Formula  System  Theory  Remark  Result
the reaction cyclo[C(CHCH)CHCHCHCHCH]* → cyclo[C(CCH)CHCHCHCHCH]* + H* on Mo(110)  -  r²SCAN+rVV10//rev-vdW-DF2  not checked against measurements  reaction energy with each species adsorbed separately -0.74 eV
Ru(0001) with O adatoms occupying 25% of the hcp hollow sites in a (2×2) array  reaction Hf(NEtMe)4 → C12H31HfN4* + H* (by C-H scission, on the surface's metal atoms; Hf(NEtMe)4 = tetrakis(ethylmethylamido)hafnium), 1.01 nm² cell  RPBE//r²SCAN+rVV10  not checked against measurements  ΔE_rxn (separated reactants → adsorbed products, surface annealed) 1.19 eV
bare W(110) surface  reaction Hf(MeCp)2Me(OMe) → C14H19HfO* + H* (by C-H scission; Hf(MeCp)2Me(OMe) = methoxo(methyl)bis(methylcyclopentadienyl)hafnium) at a full inhibitor layer of butanal (bound by butanal → C4H7O* + ½ H2; 4.0 per nm²), 1.48 nm² cell  optB88-vdW//r²SCAN+rVV10  not checked against measurements; a product has no bond to the surface, and might desorb  ΔE_rxn (separated reactants → adsorbed products) 0.21 eV
reaction Sc(cyclo[CCHCHCHCH])(Cp)* → Sc(Cp)* + cyclo[CCHCHCHCH]* on Al/Sc-terminated Al3Sc(111)  -  RPBE//rev-vdW-DF2  this method puts whole depositions too far uphill  reaction energy with each species adsorbed separately 0.36 eV
SiClF2(ads) → SiF2(ads) + Cl(ads) on Si-terminated IrSi(011) (axes b < a < c)  -  optB88-vdW//rev-vdW-DF2  not checked against measurements  reaction energy with each species adsorbed separately -0.50 eV
dissociation of adsorbed Ti(C6H6)(NH3) into adsorbed Ti(C6H6)(NH2) and H on the N/Ti-terminated TiN(100) surface  -  r²SCAN+rVV10//rev-vdW-DF2  this method puts whole depositions too far uphill  reaction energy with each species adsorbed separately -0.75 eV
elementary step SiH2OCH3* + * → CH3O* + SiH2* on Si-terminated NbSi2(10-12)  -  r²SCAN+rVV10//rev-vdW-DF2  not checked against measurements; the surface itself rearranges  reaction energy with each species adsorbed separately -0.36 eV
PO* → O* + P* on Si-terminated TiSi2(111) in the C54 structure  -  optB88-vdW//rev-vdW-DF2  not checked against measurements  reaction energy with each species adsorbed separately -0.95 eV
amorphous SiO2 with 4.1 OH/nm²  reaction O-H* + Ru(tmm)(CO)3 → O-Ru(CO)3(tmm·H)* (Ru(tmm)(CO)3 = tricarbonyl(trimethylenemethane)ruthenium) at a full inhibitor layer of butyl(dimethylamino)dimethylsilane (bound by SiMe2(nBu)(NMe2) + H* → SiC6H15* + C2H7N; 2.1 per nm²), 1.45 nm² cell  HSE06-D3(BJ)//r²SCAN+rVV10  not checked against measurements; one patch of a glass that a learned potential made; the slab has a lower form  ΔE_rxn (separated reactants → adsorbed products) 0.30 eV
surface reaction CH3CH2C_ads → CH3CHC_ads + H_ads on single-crystal Rh(211)  -  RPBE//rev-vdW-DF2  not checked against measurements  reaction energy with each species adsorbed separately 0.25 eV
SiH2OC(CH3)(CHC(CH3)(O))(a) → SiHOC(CH3)(CHC(CH3)(O))(a) + H(a) on CoSi (100) with Co/Si termination  -  optB88-vdW//rev-vdW-DF2  not checked against measurements  reaction energy with each species adsorbed separately 0.49 eV
a-Si3N4 with an areal density of 4.3 per nm² for NH2 and 4.3 per nm² for NH  reaction Mo(PhEt)2 → Mo(PhEt)* + PhEt (Mo(PhEt)2 = bis(ethylbenzene)molybdenum) at a full inhibitor layer of butanal (bound by butanal → C4H8O*; 0.9 per nm²), 1.16 nm² cell  HSE06-D3(BJ)//r²SCAN+rVV10  not checked against measurements; its edge-sharing tetrahedra may be unusually reactive; one patch of a glass that a learned potential made; the separated products may be too high; the slab has a lower form  ΔE, separated reactants → separated products 1.35 eV